| crystal | space group | case | method | remark | result |
|---|---|---|---|---|---|
| the (11-21)[1-100] symmetric tilt grain boundary in hcp Ru | - | pulled along its normal at 0 K with the lateral lattice held, 40-site bicrystal 4.7 Å across at its narrowest with boundaries 13 Å apart, 450 eV cutoff | r2SCAN | not checked against measurements; usually a few % past an instability | ideal tensile strength (the highest normal stress) 35.3 GPa |
| bulk Si (Fd-3m) containing Be_Si defects at a site fraction of 1.56% (7.7×10²⁰ cm⁻³) | - | periodic array of neutral dopants, at the undoped r2SCAN lattice, no spin-orbit coupling | LAK on r2SCAN geometries | not checked against measurements | dopant scattering potential for holes (rms matrix element times cell volume, between states 0.58 Å⁻¹ apart and 0.29 eV from the band edge) 110 eV Å³ |
| Co at an Al site of the [1-10] Σ9 (221) symmetric tilt grain boundary in NiAl with the CsCl structure | - | substituting on the most open Al site, one solute atom per 0.74 nm² | r2SCAN | not checked against measurements | segregation energy from a substitutional site in bulk NiAl (negative if bound) 0.11 eV |
| amorphous InZnO_x (In/Zn = 1/5) | - | Zn atom (bonded to 4 O; 3.66 Å from the defect) at an O vacancy holding two H (charge 0; as two H on metals; the missing O was bonded to 4 Zn; nearest metals Zn at 1.9 Å, Zn at 1.9 Å, Zn at 2.3 Å, Zn at 2.4 Å and Zn at 3.1 Å) | r2SCAN | such values missed their lab check; a learned potential made the glass | quadrupole coupling C_Q of ⁶⁷Zn 15.7 MHz; field-gradient asymmetry η 0.71 |
| gas-phase reaction Hf(CH3O)(MeCp)2(CH3) + cyclo[CH2SiH2CH2SiH2] → Hf(CH2SiH2CH2SiH2OCH3)(MeCp)2(CH3) | - | second reactant: a molecular model of a carbosilane ring of two Si; surface modeled: a low-k organosilicate | ωB97M-V//ωB97X-D3(BJ) | - | Eckart tunneling factor at the highest transition state (100 °C) 1; Eckart tunneling factor at the highest transition state (200 °C) 1; Eckart tunneling factor at the highest transition state (300 °C) 1; Eckart tunneling factor at the highest transition state (400 °C) 1 |
| clean monoclinic HfO$_{2}$(-111) substrate after SiH$_{3}$ adsorption | - | coverage 0.76 per nm², intact | HSE06-D3//r2SCAN+rVV10 | not checked against measurements | adsorption energy (negative if bound) -1.63 eV |
| CH$_{3}$NCH$_{2}$ adsorbed on Si-terminated TaSi$_{2}$(10-12) with 11.8 × 10¹⁴ atoms/cm² of predeposited Si | - | 1.53 nm² cell | rev-vdW-DF2 | this method missed its lab check on clean surfaces | adsorption energy (negative if bound) -2.02 eV; change in adsorption energy from the clean surface (positive if weaker) -0.08 eV |
| MFM capacitor at 0 V (ferroelectric: Pca21 Hf$_{0.5}$Zr$_{0.5}$O$_{2}$ (111), both electrodes: Ir (111)) | - | 6 cation planes thick, ordered alloy, fcc Ir strained to fit the film, abrupt single-domain model, polarization counted from cubic fluorite, with 1/2 H added for each outermost cation at its top interface, polarized away from the top interface, planes counted from the interface that the polarization points away from | r2SCAN+rVV10 | not checked against measurements | mean cation Bader charge in cation plane 1 2.62 e; mean cation Bader charge in cation plane 2 2.67 e; mean cation Bader charge in cation plane 3 2.67 e; mean cation Bader charge in cation plane 4 2.67 e; mean cation Bader charge in cation plane 5 2.67 e; mean cation Bader charge in cation plane 6 2.55 e |
| Ir(cyclo[C(CH$_{2}$)CHCHCHCH])(chd)* → Ir(chd)* + cyclo[C(CH$_{2}$)CHCHCHCH]* on Ir(100) | - | chd: 1,3-cyclohexadiene | optB88-vdW//rev-vdW-DF2 | this method puts whole depositions too far uphill; an adsorbate's ring lies on the surface, and has nearly left its metal | reaction energy (each species adsorbed separately) -0.26 eV |
| amorphous oxide with a metal composition of In:Ga:Zn = 5:1:6 | - | O atom (neighbours Zn at 1.96 Å (which has 4 O), Zn at 1.98 Å (4 O), Zn at 2.03 Å (5 O), In at 2.14 Å (5 O)), defect-free, quenched sample 7, 1 eV broadening, energy scale calibrated to ZnO's measured peak | r2SCAN with a full core hole | such values missed their lab check; a learned potential made the glass | onset of the O K-edge absorption (where the cross-section reaches 0.25 Mb) 532.20 eV; centroid of the O K-edge absorption (over 528 to 548 eV) 538.75 eV; peak energy of the O K-edge absorption (1st of 2 peaks) 534.2 eV; peak energy of the O K-edge absorption (2nd of 2 peaks) 546.8 eV |
| Si(100)-(2×1), with one NH2 and one H on each dimer, and every NH2 on the same side of the row | - | Si atom (in SiH3; bonded to 3 H, and to Si of the surface) of reacted Si2H6 (split into H5NSi (with NH2 from the slab, with no bond to the surface) and SiH3 (on Si)), coverage 0.85 per nm² | r2SCAN ΔSCF on r2SCAN+rVV10 geometries | its lab check passed, but had no case like this; other products may be lower | core-level Si 2p3/2 binding energy (from the vacuum level of the adsorbate-free surface, calibrated to one measured line) 104.24 eV; core-level Si 2p3/2 binding-energy shift (relative to the substrate's own line) 1.00 eV; initial-state part of the Si 2p3/2 shift (relative to the substrate's own line) -0.09 eV; final-state (screening) part of the Si 2p3/2 shift (relative to the substrate's own line) 1.09 eV |
| OsAl | Pm-3m | Ti diffusing by the vacancy mechanism, on Al's site, paired with a vacancy of Al | optB86b-vdW on r2SCAN geometries | not checked against measurements; in the lowest pair an atom of Os has filled the Al vacancy and left its own site empty | solute-vacancy binding energy (positive if they attract) -0.02 eV |
| pristine TiN (100) facet | - | surface Ti atom (bonded to 5 N, and to N of the adsorbate; 0.1 Å below the adsorbate-free surface's top heavy atom) beside the adsorbed product of the step SiH2(NHtBu)2 → SiH2(NHtBu)* + NHtBu*, coverage 0.86 per nm² | RPBE ΔSCF on r2SCAN+rVV10 geometries | its lab check passed, but had no case like this; the program warned about the relaxation's electronic state; its calibration, in a metal, may not carry over; the product may have lower forms | core-level Ti 2p3/2 binding energy (from the Fermi level, calibrated to one measured line) 454.74 eV |
| HfC | Fm-3m | Ge migration by the vacancy mechanism, on C's site, paired with a vacancy of C | RPBE on r2SCAN geometries | the same calculation in r2SCAN missed its lab check | activation energy of diffusion at a fixed vacancy concentration 3.12 eV |
| H adatom on Si-terminated IrSi(011) (b < a < c setting) with 4.4 PF$_{3}$ nm⁻² preadsorbed | - | 1.57 nm² cell | rev-vdW-DF2 | this method missed its lab check on clean surfaces | formation energy (against H2(g)) -0.33 eV; change in adsorption energy from the clean surface (positive if weaker) 0.03 eV |
| 4H-SiC (P63mc) with Tl on 6.25% of the C sites (3.0×10²¹ cm⁻³) | - | periodic array of neutral dopants, site beside 4 Si (hexagonal), at the undoped r2SCAN lattice, site symmetry 3m, no spin-orbit coupling | LAK on r2SCAN geometries | not checked against measurements; the structure may be peculiar to so small a cell; another form is close in energy, and other methods may prefer it | calculated mean energy of the lowest impurity band in the gap (above the valence band edge) 0.34 eV; calculated bottom of the lowest impurity band in the gap (above the valence band edge) -0.06 eV; calculated top of the lowest impurity band in the gap (above the valence band edge) 0.65 eV; filling of the lowest impurity band in the gap 100 %; share on Tl of the lowest impurity band in the gap 16 %; share on Tl's neighbors of the lowest impurity band in the gap 30 % |